Au/Cu(110) (single adatom) | r²SCAN+rVV10 | closest Cu separation at the diffusion saddle point (lowest-barrier hop): 2.43 Å | adatom z coordinate at the saddle point of the easiest hop, with the clean surface's topmost atom at z = 0: 1.32 Å | Bader charge at the saddle point of the lowest-barrier hop: -0.39 e | unsigned Hirshfeld spin moment of the adatom in the transition state for the easiest hop: 0.00 Bohr magnetons